HSE06 predicts that orthorhombic Cs4N6BrCl (Cmmm) has an average distance from Cl to its 18 nearest neighbors of 4.095 Å.